Simulation summary

PBEsol gives orthorhombic ZrNbNi₂Si₄ [Pmmm] a formation energy of -0.33 eV atom⁻¹.

MACE-MPA-0 (machine-learned potential) predicts that orthorhombic ordered Hf₀.₈Ti₀.₂C [Immm] has a formation energy of -0.97 eV atom⁻¹.

MACE-MPA-0+D3(BJ) (machine-learned potential) gives MgH4ZnO4 [P2/m] a formation energy of -1.63 eV atom⁻¹.

LDA predicts that hexagonal NbWS₂Se₂ [P6̄m2] (remark: doubtful: it includes the strain energy of another functional's geometry) has a formation energy of -0.95 eV atom⁻¹.